DFT results

a substrate-free HfO2 film 8 cation layers thick, cut parallel to the (210) plane of the antipolar Pbca crystal (indexed on a 10.0 × 5.2 × 5.0 Å cell, with 3 H2O taken up on each face per 73 Å² cell) was studied in r2SCAN+rVV10 (remark: not checked against measurements), where its mean d(M–OH) for surface OH bonded to 3 cations equals 2.27 Å and its mean Bader charge q_B of surface OH species shared by 3 metal centres equals -0.69 e.